{"compound": "bare Mo(110) surface", "system": "ordered monolayer of the sulfonic acid C18H38O3S (R-SO3H → RSO3* + ½ H2, R = octadecyl), 3.58 molecules per nm², 1 per cell", "method": "r²SCAN+rVV10 on rev-vdW-DF2 geometries", "remark": "not checked against measurements", "ΔE_rxn per molecule (vs uncoated surface + gas, negative if favourable) [eV]": -4.14, "φ (uncoated substrate) [eV]": 4.76}
{"compound": "bare Cu(111)", "system": "ordered monolayer of the carboxylic acid C7HF5O2 (R-COOH → RCOO* + ½ H2, R = pentafluorophenyl), 3.64 molecules per nm², 2 per cell", "method": "rev-vdW-DF2", "remark": "not checked against measurements", "ΔE_rxn per molecule (vs uncoated surface + gas, negative if favourable) [eV]": -1.04, "SAM formation energy per area vs the unfunctionalized surface and gas-phase precursor (favorable when negative) [eV/nm²]": -3.8, "φ (uncoated substrate) [eV]": 5.05}